Calculated properties

compound & symmetry & case & method & average outward displacement of the defect's nearest neighbors [Å] & maximum change in position of a host atom [Å] \\
\hline
wurtzite MgTe & P63mc & neutral Mg vacancy, under -0.5% of biaxial strain in the (0001) plane, 36-atom cell & PBE & -0.085 & 0.132 \\
ZrTiS$_4$ & P$\bar{3}$m1 & V$_{\mathrm{S}}^{0}$ (next to 3 Zr), 24-atom supercell & PBE+D3(BJ) & 0.035 & 0.036 \\
Al4In7GaN12 & P3m1 & neutral Ga-on-In antisite (site 1 of 3), 24-atom cell & PBEsol & -0.145 & 0.184 \\
zirconium diarsenide & Pnma & V$_{\mathrm{As}}^{0}$ (7-fold site), 24-atom supercell & LDA & 0.008 & 0.122 \\
ZrTiSi$_2$ & Pmc2$_1$ & V$_{\mathrm{Ti}}^{0}$, 32-atom supercell & PBEsol & -0.033 & 0.071 \\
In$_6$PAs$_5$ & P1 & P$_{\mathrm{As}}^{0}$ (site 1 of 5), 24-atom supercell & r2SCAN & -0.056 & 0.071 \\
Hg$_4$SeS$_3$ & P$\bar{4}$3m & V$_{\mathrm{Hg}}^{0}$, 32-atom supercell & PBEsol & -0.207 & 0.363 \\
alpha-quartz SiO2 & P3121 & neutral O vacancy, 27-atom cell & PBE & -0.328 & 0.665 \\